formula; case; theory; remark; transition level below conduction band (+1/-1, between each charge's most stable site, counting only the hydride at -1) [eV]; transition level below conduction band (+1/-1, between each charge's most stable site) [eV]
H interstitial in low-density amorphous InGaZnO4 (4.75 g/cm³); realization no. 3 of the 168-atom cell; DFT-r2SCAN; "a learned potential made the glass; not checked against measurements; the RPA puts such levels lower in energy"; -0.74; -0.56